Within r²SCAN, substitutional Fe on the Mn site in MnAlF5 in Cmcm (1 in 6) is found to have a unit-cell parameter a of 3.584 Å, a b-axis lattice constant of 9.855 Å, a unit cell dimension c of 9.485 Å, an average nearest-neighbor distance at the 6-coordinate dopant site of 2.109 Å and a per-atom volume change ΔV/V0 of -0.567 %.

WSSe in Pmma was studied in r²SCAN+D3(BJ), where its V/N equals 19.3 A^3/atom.

Within GGA-PBEsol, the (110) facet of AuSn4 in I4_1/a (6.6 Å film) is found to have an electron work function of 4.29 eV.

Within LDA, the (100) facet of Zr2Te in C2/m (7.6 Å film) (remark: doubtful: it includes the strain energy of another functional's geometry) is found to have a surface energy γ of 0.92 J m⁻².

Within MACE-MPA-0 (machine-learned potential), neutral antisite La on the Cu sublattice (6-fold site) in LaCu7O12 in Im-3 (40-atom cell, from the pure elements) is found to have a defect formation enthalpy ΔHf of -4.84 eV.

Within optB88-vdW, the (10-10) facet of Ti2Co3Si in P6_3/mmc (12.4 Å film) is found to have an electron work function of 3.89 eV.

The (100) facet of LaNi2Si2 in P4/nmm (4.0 Å film) was studied in r²SCAN+rVV10 (remark: doubtful: it includes the strain energy of another functional's geometry), where its surface energy γ equals 1.66 J m⁻².

Ni substituting for Cu in BaCu2Ga5 in Immm (1 in 8) was studied in GGA-PBEsol, where its energy of substitution equals -0.63 eV.